Compound, Space group, Functional, Remark, Static dielectric constant ε0
cubic RbBaHgBi, "F-43m, no. 216", GGA-PBEsol, doubtful, 32
monoclinic ordered Li2SiSe0.5S2.5, "Cm, no. 8", GGA-PBEsol, -, 7
tetragonal CsRbOsO4, "I-4, no. 82", GGA-PBEsol, -, 5
tetragonal ScTiTaO6, "P42nm, no. 102", GGA-PBEsol, -, 59
triclinic LiTaNb2O8, "P-1, no. 2", r²SCAN, -, 32
monoclinic BaHCl2, "P2/m, no. 10", GGA-PBEsol, -, 8
triclinic La7LuSi8O28, "P1, no. 1", GGA-PBEsol, -, 13
triclinic Zn6SiGe2O12, "P1, no. 1", r²SCAN+D3(BJ), -, 8
trigonal ordered Na0.5Li0.5BeP, "P-3m1, no. 164", GGA-PBEsol, -, 14
monoclinic Ca3Y3AsP2S3, "Cm, no. 8", GGA-PBEsol, doubtful, 21
orthorhombic ordered Hf1.25Zr0.75N2O, "Imm2, no. 44", GGA-PBEsol, doubtful: it relaxed to a cell whose proportions differ from the given one's by over 8%, 14
Na4In4AsP3, P1, GGA-PBEsol, doubtful, 18
orthorhombic ordered FrLiZn0.5Hg0.5Se2, "C222, no. 21", GGA-PBEsol, doubtful, 12
monoclinic ordered Ga0.5Al0.5P0.5As0.5, "Cm, no. 8", GGA-PBEsol, doubtful, 12
trigonal YAgSe2, "P-3m1, no. 164", GGA-PBEsol, doubtful, 24
rhombohedral RbNbCl6, "R-3, no. 148", GGA-PBEsol, -, 10
cubic BeZn3S4, "P-43m, no. 215", GGA-PBEsol, -, 9
tetragonal AlGaTe5, "I-4, no. 82", GGA-PBEsol, -, 23
monoclinic CuBi3O6, "P2/m, no. 10", GGA-PBEsol, doubtful, 44
monoclinic MgLi2SiSeS3, "Cm, no. 8", GGA-PBEsol, -, 7
monoclinic ordered AlP0.25As0.25Sb0.5, "Cm, no. 8", GGA-PBEsol, doubtful, 13
In2Al2GaP3S3, Pmm2, GGA-PBEsol, doubtful, 14
trigonal RbK2Nb3O9, "P3m1, no. 156", GGA-PBEsol, -, 37
LaSc3O6, R3, GGA-PBEsol, -, 23
NaAg3ZrSe3S, R3m, GAM, -, 8
monoclinic Te4AsP3S2, "Cm, no. 8", r²SCAN+D3(BJ), doubtful, 35
Al2GeO5, Cmcm, GGA-PBEsol, -, 12
Cs2CuAgO2, Fmmm, GGA-PBEsol, doubtful, 8
monoclinic Li2MgZrSeS3, "Pm, no. 6", GGA-PBEsol, doubtful, 36
rhombohedral Al7P4As3, "R3, no. 146", GGA-PBEsol, -, 11
Yb6O6SeS2, P-31m, GGA-PBEsol, -, 13
K2Cd2STeSe, Cm, GGA-PBEsol, doubtful, 13